DFT results

Q: What does r2SCAN+rVV10 give for a near-interface oxygen vacancy in the a-Al₂O₃/SnO(001) stack (within a-Al₂O₃, 6.1 Å beyond interface 2, first shell of 3 Al) (remark: one site in one model; shallow levels aren't counted; a lower structure may be missing)?
A: The equilibrium defect charge state across the full band gap of SnO is 2 e.